α-alumina, Ta interstitial defect (Ta_i), charge +2, spin 1/2, about Ci symmetry, nucleus: Ta with 6 O at 2.08 to 2.11 Å and 2 Al at 2.33 Å, part of the defect and with the most spin | r2SCAN on HSE06 geometries (remark: transition-metal guests' couplings missed their lab check; this charge is never the stable one; the orbital term is left out, and may be large; the isotropic part lacks core polarization; in a test radical the isotropic part was over 25% off the all-electron value) | tantalum-181 axial hyperfine constant (A∥ − a)/2: -53.8 MHz
cubic gallium arsenide, Ta interstitial defect (Ta_i), charge +1, spin 1, about C3v symmetry, nucleus: Ta with 4 Ga at 2.52 to 2.70 Å and 6 As at 2.83 to 2.89 Å, part of the defect and with the most spin | r2SCAN on HSE06 geometries (remark: transition-metal guests' couplings missed their lab check; the orbital term is left out, and may be large; the isotropic part lacks core polarization; in a test radical the isotropic part was over 25% off the all-electron value) | tantalum-181 axial hyperfine constant (A∥ − a)/2: -12.4 MHz